Computed values

MACE-MPA-0 (machine-learned potential) run on ScMnPb (P4/nmm) finished: K_0 = 60 GPa
optB88-vdW run on SrTiF6 (Fm-3m), (001) surface, film thickness 12.8 Å finished: VBM depth below vacuum = 9.1 eV
r2SCAN meta-GGA run on Ti2Mo2Ru (I4/mmm) finished: electronic density of states near the Fermi level (within about 0.4 eV) = 0.527 states/eV per atom
HSE06 hybrid DFT run on Pb2ZrNbO6 (R3m), copper at the lead position (site 1 of 2), substituted fraction x = 1/8 (remark: doubtful: the cell isn't fully relaxed) finished: electronic density of states near the Fermi level (within about 0.4 eV) = 0.262 states/eV per atom
r2SCAN meta-GGA run on MgLa2YO (P4/mmm), neutral missing magnesium atom, 40-atom simulation cell finished: electronic density of states near the Fermi level (within about 0.4 eV) = 0.843 states/eV per atom
DFT (PBEsol) run on SrNi2In2 (C2/m), (110) surface, film thickness 11.4 Å finished: E_vac − E_F = 4.0 eV
r2SCAN meta-GGA run on Sr2Pt2In (C2/c), (100) surface, 9.9 Å film finished: average nearest-neighbor distance = 2.838 angstrom, geometric slab thickness excluding atomic radii = 8.405 angstrom, separation of the closest pair of atoms = 2.657 angstrom
PBEsol+DMFT run on SrCuO2 (Cmcm), Se substituting for Cu, 1 in 8 finished: long-time d-shell moment in the paramagnet (maximum over sites) = 0.809 Bohr magnetons, max. d-shell μ_inst = 0.929 Bohr magnetons
DFT (PBEsol) run on Ti3GeO8 (P2), phosphorus at the oxygen position (site 4 of 4), substituted fraction x = 1/32 (remark: doubtful) finished: computed widest band gap in the vicinity of the Fermi level = 0.888 eV
DFT-LDA run on Nb4Au (C2/m), (001) surface, 21.7 Å film (remark: doubtful: it includes the strain energy of another functional's geometry) finished: surface energy γ = 2.6 J/m^2
r2SCAN meta-GGA run on Sc4RuInGa2 (R-3m), neutral missing gallium atom, 32-atom simulation cell finished: electronic density of states near the Fermi level (within about 0.4 eV) = 0.455 states/eV per atom
r2SCAN meta-GGA run on Y3Sc2 (C2/c), (001) surface, film thickness 4.1 Å finished: E_vac − E_F = 3.1 eV
HISS run on Sc2InS (R-3m), (11-20) surface, film thickness 7.1 Å finished: electronic density of states near the Fermi level (within about 0.2 eV) = 0.495 states/eV per atom
DFT-LDA run on 1T-VBr2, 2D sheet, 2-layer (remark: not the ground state) finished: energy of cleavage = 0.2 J/m^2
HSEsol run on HfTiN (P3m1), (11-20) surface, film thickness 15.5 Å finished: electronic density of states near the Fermi level (within about 0.2 eV) = 0.495 states/eV per atom
DFT (PBEsol) run on stannite Cu2HgSnSe4 (I-42m) finished: computed electronic band gap = 0.0 eV; vs lab value: band gap = 0.17 eV (tetragonal)
HSE06 hybrid DFT run on PtSe4, 2D sheet finished: electron affinity = 5.0 eV
MVS run on ordered PdIn0.5Al0.5 (P4/mmm) finished: electronic density of states near the Fermi level (within about 0.2 eV) = 0.315 states/eV per atom
rMS-RPBEl run on In3PAs2 (P-3m1), neutral As interstitial, 24-atom cell, from the pure elements (remark: doubtful: it includes the strain energy of another functional's geometry) finished: ΔE_f = 1.7 eV
PBEsol+DMFT run on B2 CoAl (Pm-3m), tantalum at the cobalt position, substituted fraction x = 1/16 finished: long-time d-shell moment in the paramagnet (maximum over sites) = 0.281 Bohr magnetons, max. d-shell μ_inst = 1.359 Bohr magnetons
DFT (PBEsol) run on YCu11Zn (P-1), neutral boron interstitial, pure-element reservoirs, 26-atom supercell finished: ΔE_f = 1.2 eV
r2SCAN meta-GGA run on Sc6Au5Ga (C2/m) finished: cell parameter a = 4.739 angstrom, lattice constant b = 14.35 angstrom, c-axis lattice parameter = 6.818 angstrom
SevenNet-0 (machine-learned potential) run on TiMnPd6Zn8 (I4/mmm) finished: largest normal-mode wavenumber at the simulation cell's Brillouin-zone center = 202.9 cm-1
r2SCAN meta-GGA run on Sr4Ta3NbO14 (Amm2) finished: enthalpy of formation = -3.3 eV per atom
BLYP run on Sr4Pt3Ga (Pmm2), neutral gallium on the platinum site (next to 2 Ga), pure-element reservoirs, 32-atom supercell (remark: doubtful: it includes the strain energy of another functional's geometry) finished: ΔE_f = 1.6 eV
WC run on V3Mo2Rh (P4/mmm), (110) surface, 4.3 Å film finished: computed electronic band gap = 0.0 eV
DFT (PBEsol) run on Y2ZnSi (C2/m) finished: K_0 = 76 GPa
DFT (PBEsol) run on CdCN2 (R-3m), germanium at the nitrogen position, substituted fraction x = 1/16 (remark: doubtful) finished: net spin magnetic moment per cell = 0.375 Bohr magnetons, largest local magnetic moment (spin contribution) = 0.029 Bohr magnetons
HSE06 hybrid DFT run on TlTaF6 (R-3m) finished: computed widest band gap in the vicinity of the Fermi level = 5.959 eV, computed E_gap (HOMO-LUMO) = 5.959 eV
r2SCAN meta-GGA run on BaAlSnH (P3m1), (11-20) surface, film thickness 6.9 Å (remark: doubtful: the gap is so narrow that the bands may be crossed or inverted) finished: computed smallest valence-to-conduction band gap at the same k-point = 0.558 eV
r2SCAN meta-GGA run on La2Ni2GeSi (P4mm), neutral nickel on the germanium site, 24-atom simulation cell finished: average outward movement of the atoms coordinating the defect site = 0.110 angstrom, maximum change in position of a host atom = 0.132 angstrom
HSE06 hybrid DFT run on LaNb2O6 (C2/m), (010) surface, 8.1 Å film finished: VBM depth below vacuum = 4.2 eV